First-principles data

According to r2SCAN-D4//ωB97X-D3(BJ), dissociative ionization of gaseous W(CO)4(PF3) by electron impact to give W(CO)4 + PF3⁺ + 2 e⁻ (remark: not checked against measurements) has a thermochemical threshold Eth(0 K) of 12.85 eV.
According to CCSD(T)//ωB97X-D3(BJ), OH⁻ formation from gaseous Mo(OH)4 by electron-induced ion-pair dissociation, leaving Mo(OH)3⁺ (remark: not checked against measurements; a ground state's spin is unsure) has a thermochemical threshold Eth(0 K) of 9.33 eV.
At the B2GP-PLYP-D3(BJ)//ωB97X-D3(BJ) level, the gas-phase ion-pair formation e⁻ + AlMe(dmae) → AlMe⁺ + dmae⁻ + e⁻ (dmae: 2-dimethylaminoethoxo) (remark: not checked against measurements) shows a thermochemical threshold Eth(0 K) of 10.05 eV.
At the PBE0-D3(BJ)//ωB97X-D3(BJ) level, the reaction Ge(O)H(g) + e⁻ → GeH⁺(g) + O⁻(g) + e⁻ (remark: not checked against measurements) shows a thermochemical threshold Eth(0 K) of 10.94 eV.
According to ωB97M-V//ωB97X-D3(BJ), I atom elimination from RuI(CO) upon gas-phase electron capture to leave the Ru(CO)⁻ anion (remark: not checked against measurements; includes a large, rough spin-orbit shift; a ground state's spin is unsure) has a thermochemical threshold Eth(0 K) of 1.47 eV.
At the ωB97M-V//ωB97X-D3(BJ) level, F atom elimination from CF3OH upon gas-phase electron capture to leave the CF2OH⁻ anion (parent molecule: trifluoromethanol) (remark: not checked against measurements) shows a thermochemical threshold Eth(0 K) of 4.10 eV.
At the r2SCAN-D4//ωB97X-D3(BJ) level, the gas-phase DEA channel AsH2(CH=CH2) + e⁻ → C2H3⁻ + AsH2 (remark: not checked against measurements) shows a thermochemical threshold Eth(0 K) of 2.35 eV.
According to ωB97M-V//ωB97X-D3(BJ), the reaction AlCl2(NC4H8)(g) + e⁻ → AlCl(NC4H8)⁺(g) + Cl⁻(g) + e⁻ (ligand: pyrrolidino) (remark: not checked against measurements) has a thermochemical threshold Eth(0 K) of 8.45 eV.
At the r2SCAN-D4//ωB97X-D3(BJ) level, the gas-phase dissociative ionization e⁻ + SiMe2(OEt)2 → SiMe2(OEt)⁺ + OEt + 2 e⁻ (remark: not checked against measurements; a structure keeps a stray imaginary mode) shows a thermochemical threshold Eth(0 K) of 10.80 eV.
According to B2GP-PLYP-D3(BJ)//ωB97X-D3(BJ), the gas-phase dipolar dissociation e⁻ + Au(N2) → N2⁺ + Au⁻ + e⁻ (remark: not checked against measurements) has a thermochemical threshold Eth(0 K) of 13.47 eV.
According to CCSD(T)//ωB97X-D3(BJ), the gas-phase ion-pair formation e⁻ + AlH2(OiPr) → AlH(OiPr)⁺ + H⁻ + e⁻ (remark: not checked against measurements) has a thermochemical threshold Eth(0 K) of 9.54 eV.
At the CCSD(T)//ωB97X-D3(BJ) level, the gas-phase dissociative ionization e⁻ + 4-MeC6H4NH2 → C6H6N (SMILES Nc1cc[c]cc1) + CH3⁺ + 2 e⁻ (parent molecule: 4-methylaniline) shows a thermochemical threshold Eth(0 K) of 14.22 eV.
At the PBE0-D3(BJ)//ωB97X-D3(BJ) level, the reaction HfClBr(g) + e⁻ → HfCl⁺(g) + Br⁻(g) + e⁻ (remark: not checked against measurements) shows a thermochemical threshold Eth(0 K) of 8.24 eV.
According to B2GP-PLYP-D3(BJ)//ωB97X-D3(BJ), the gas-phase dissociative ionization e⁻ + Hf(SMe)4 → Hf(SMe)3⁺ (rearranged) + SMe + 2 e⁻ (remark: not checked against measurements) has a thermochemical threshold Eth(0 K) of 10.24 eV.
According to B2GP-PLYP-D3(BJ)//ωB97X-D3(BJ), the gas-phase ion-pair formation e⁻ + RhCp(C2Me2)(CO) → RhCp(CO)⁻ + MeC≡CMe⁺ + e⁻ (C2Me2: 2-butyne) (remark: not checked against measurements) has a thermochemical threshold Eth(0 K) of 9.79 eV.
According to PBE0-D3(BJ)//ωB97X-D3(BJ), the gas-phase ion-pair formation e⁻ + Ir(C5Me5)(CO) → Ir(CO)⁻ + C5Me5⁺ + e⁻ (remark: not checked against measurements; a ground state's spin is unsure) has a thermochemical threshold Eth(0 K) of 8.81 eV.
According to ωB97M-V//ωB97X-D3(BJ), the gas-phase dissociative electron attachment e⁻ + PdH2 → PdH + H⁻ (remark: not checked against measurements; a species has a lower, rearranged form) has a thermochemical threshold Eth(0 K) of 0.32 eV.
According to ωB97M-V//ωB97X-D3(BJ), the reaction OsH3(g) + e⁻ → OsH2⁺(g) + H⁻(g) + e⁻ (remark: not checked against measurements) has a thermochemical threshold Eth(0 K) of 10.53 eV.
According to ωB97M-V//ωB97X-D3(BJ), the TiCl2(O2CH) + Cl⁺ + 2e⁻ channel in the electron ionization of gas-phase TiCl3(O2CH) (remark: not checked against measurements) has a thermochemical threshold Eth(0 K) of 16.00 eV.
According to PBE0-D3(BJ)//ωB97X-D3(BJ), dissociative electron attachment to gas-phase Nb(OH)2 forming OH⁻ and Nb(OH) (remark: not checked against measurements) has a thermochemical threshold Eth(0 K) of 3.79 eV.
According to ωB97M-V//ωB97X-D3(BJ), the gas-phase dissociative electron attachment e⁻ + ZnH(NEtMe) → ZnH⁻ + NEtMe (remark: not checked against measurements) has a thermochemical threshold Eth(0 K) of 2.16 eV.
According to r2SCAN-D4//ωB97X-D3(BJ), the SiBr3⁺ + Br + 2e⁻ channel in electron ionization of gaseous SiBr4 (remark: not checked against measurements) has a thermochemical threshold Eth(0 K) of 11.36 eV.
According to PBE0-D3(BJ)//ωB97X-D3(BJ), the reaction CH2SH(g) + e⁻ → H2CS⁺(g) + H⁻(g) + e⁻ (parent molecule: sulfanylmethyl radical) (remark: not checked against measurements) has a thermochemical threshold Eth(0 K) of 10.61 eV.
At the r2SCAN-D4//ωB97X-D3(BJ) level, the gas-phase dissociative ionization e⁻ + BH(NH2) → BH⁺ + NH2 + 2 e⁻ (remark: not checked against measurements) shows a thermochemical threshold Eth(0 K) of 14.77 eV.